Computed values

(110)-oriented GaP surface, otherwise free of adsorbates, reaction AsH2C(CH3)3(g) + Cl* → AsHC(CH3)3* + HCl(g) (exchange with a surface group; the molecule's H atom bonds to the surface group's Cl atom, and the rest of the molecule stays on the surface) at a surface Ga atom, a neighbouring P is H-terminated, 1.25 nm² supercell by r2SCAN+rVV10 => zero-point energy correction to the adsorption energy before reaction 0.02 eV, ΔZPE (separated reactants → separated products) -0.06 eV
F-terminated Si0.5Ge0.5(100)-(2×1) with one F per dimer atom, etch step F2(g) → F (on a further Si) + F (on the site's own Si), with the surface's Ge-Si and Si-Ge parted (the first reaction of F2 near the Si-Si back bond of (*Ge)(*Si)SiF2; once the site has reacted with 1 F2), at a site with one Si that starts bonded to F at 1.59, F at 1.59, Si at 2.34 and Ge at 2.38 Å, 1.22 nm² cell by r2SCAN+rVV10 (remark: one random arrangement of the alloy) => ZPE correction to the reactant adsorption energy 0.02 eV, ZPE correction to the reaction energy (separated reactants → product) 0.07 eV